Compound  Symmetry  Case  observed  Method  Result
InGeO3  No. 162  -  -  LAK  electron effective mass 0.26 m_e
YAgGa  C2/m  -  -  PBEsol  elastic Debye temperature 298.2 K
Y-Pd compound YPd  No. 62  -  YPd (phase not stated): formation enthalpy = -190 kJ/mol, or -0.984 eV/atom (298 K, high temperature calorimetry)  PET-OMat-S (machine-learned potential)  formation energy -0.9 eV/atom
InGaZnO4 (indium gallium zinc oxide)  No. 160  +0.5% biaxial strain parallel to (10-10)  -  PET-MAD-S 1.6 (machine-learned potential)  volume 12 Å³/atom